Q: What does r²SCAN give for an In atom (bonded to 5 O and 1 H; to 5 O without the defect; 2.08 Å from the defect) at interstitial H (charge -1; as H on metal; nearest metals In at 2.0 Å, In at 2.1 Å, In at 2.4 Å, In at 2.8 Å and In at 3.3 Å) in glassy In2O3 (remark: such values missed their lab check, which had only other elements; a learned potential made the glass; usually not the lowest form at this charge)?
A: The ¹¹⁵In quadrupolar coupling constant C_Q is -147 MHz and the quadrupolar asymmetry parameter ηQ is 0.60.

Q: What does r²SCAN give for heavily doped AlSb (F-43m) with 1.56% substitution of Al by Be ([Be] = 2.7×10²⁰ cm⁻³) (ordered doping with neutral centers, lattice parameters constrained to undoped r2SCAN+rVV10 values, excluding spin-orbit coupling) (remark: the same calculation in HSE06 missed its lab check)?
A: The hole optical mass is 0.404 m_0 and the plasma energy Ep without background dielectric screening is 0.956 eV.

Q: What does BEEF-vdW on rev-vdW-DF2 geometries give for an ordered monolayer of the thiol C10H5F17S (R-SH → RS* + ½ H2, R = 1H,1H,2H,2H-perfluorodecyl) on bare ZrN(100) surface (remark: not checked against measurements; a small difference, which magnifies errors)?
A: The differential reaction energy per molecule from 2.73 to 3.18 molecules/nm² (negative = favorable) is -2.1 eV and the differential reaction energy per molecule from 3.18 to 3.82 molecules/nm² (negative = favorable) is -2.1 eV.

Task: estimate the harmonic transition-state theory on RPBE//rev-vdW-DF2 result for H2O2(ads) → 2 OH(ads) on Rh(111) with 6.0 preadsorbed Cl atoms per nm² (A = 1.01 nm²) (remark: the saddle has no imaginary mode on a rigid slab; any barrier to entering the layer is left out; the saddle is mainly another motion than the bond's breaking).
Answer: decadic logarithm of the reactive sticking coefficient at 300 °C in the absence of blocking by the layer -6.1